Co$_4$InO$_8$ [F$\bar{4}$3m] was studied in r²SCAN, where its density of states within about 0.4 eV of the Fermi level equals 0.741 states/eV per atom, its spin polarisation near the Fermi level equals -44.16 % and its largest spin moment on one atom equals 0.181 μB.

A chromium atom occupying a titanium lattice site in L21 TiCo$_2$Al (1 in 8) was studied in r²SCAN, where its density of states within about 0.4 eV of the Fermi level equals 0.362 states/eV per atom, its spin polarisation near the Fermi level equals 81.37 %, its net spin moment of the cell equals 10 μB and its largest spin moment on one atom equals 2.308 μB.

In substituting for Ag in Ag [Fm-3m] (1 in 27) was studied in GGA-PBEsol (remark: doubtful), where its density of states within about 0.4 eV of the Fermi level equals 0.309 states/eV per atom.

YZrB$_4$ [P6/mmm] was studied in GGA-PBEsol, where its density of states within about 0.4 eV of the Fermi level equals 0.238 states/eV per atom.

Within GGA-PBEsol, Mo$_2$Pt$_4$Ni$_3$ [C2/m] is found to have a density of states within about 0.4 eV of the Fermi level of 0.713 states/eV per atom.

Ti$_3$Nb$_3$Ir$_2$ [R32] was studied in HSE, where its density of states within about 0.4 eV of the Fermi level equals 0.611 states/eV per atom.

A neutral tungsten vacancy (site 3 of 7) in Ta$_4$NbW$_{11}$ [P$\bar{4}$m2] (32-atom cell) was studied in HISS, where its density of states within about 0.4 eV of the Fermi level equals 0.473 states/eV per atom.

HfNiCuIn [P$\bar{3}$m1] was studied in r²SCAN+rVV10, where its density of states within about 0.4 eV of the Fermi level equals 0.474 states/eV per atom.

A silicon atom occupying an indium lattice site (next to 4 Ga and 8 In) in In$_6$GaBi [P4/mmm] (1 in 24) was studied in LDA (remark: doubtful), where its density of states within about 0.4 eV of the Fermi level equals 0.411 states/eV per atom.

A neutral selenium vacancy (3-fold site) in Cr$_4$GeSe$_8$ [F$\bar{4}$3m] (26-atom cell) was studied in LDA, where its density of states within about 0.4 eV of the Fermi level equals 0.311 states/eV per atom, its spin polarisation near the Fermi level equals 59.96 %, its net spin moment of the cell equals 23.83 μB and its largest spin moment on one atom equals 3.570 μB.

Within LDA, a sulfur atom occupying a tellurium lattice site (site 3 of 3) in Y$_8$Sb$_3$Te$_4$ [C2/m] (1 in 8) is found to have a density of states within about 0.4 eV of the Fermi level of 0.483 states/eV per atom.

Within r²SCAN, a cobalt atom occupying a chromium lattice site in CrWN$_2$ [Cm] (1 in 8) is found to have a density of states within about 0.4 eV of the Fermi level of 0.318 states/eV per atom, a spin polarisation near the Fermi level of -3.25 %, a net spin moment of the cell of 1.274 μB and a largest spin moment on one atom of 2.958 μB.

Within HSE, a neutral gold-on-indium antisite in Ti$_2$Pd$_2$Au$_2$InAl [P$\bar{4}$m2] (32-atom cell) is found to have a density of states within about 0.4 eV of the Fermi level of 0.463 states/eV per atom.

Within LDA, ScNi$_2$Ag [P4/mmm] is found to have a density of states within about 0.4 eV of the Fermi level of 0.434 states/eV per atom.

Within v2-sregTM, a neutral zirconium-on-niobium antisite in ZrNb$_2$P [Cmcm] (24-atom cell) is found to have a density of states within about 0.4 eV of the Fermi level of 0.578 states/eV per atom.

Within GGA-PBEsol, an aluminum atom occupying an arsenic lattice site in Y$_2$ScAs$_2$ [P4/mbm] (1 in 12) is found to have a density of states within about 0.4 eV of the Fermi level of 0.742 states/eV per atom.